1. diamond cubic Si (Fd3̄m, #227), C interstitial defect (Cᵢ), charge +1, spin 1/2, about C2v symmetry, nucleus: Si with 1 C at 1.77 Å and 2 Si at 2.29 Å, 1.77 Å from the atom with the most spin: r2SCAN on HSE06 geometries (remark: the isotropic part lacks core polarization) isotropic ²⁹Si hyperfine parameter A_iso 30.7 MHz, anisotropic HF interaction constant b for ²⁹Si (defined by A∥ = a + 2b) 0.53 MHz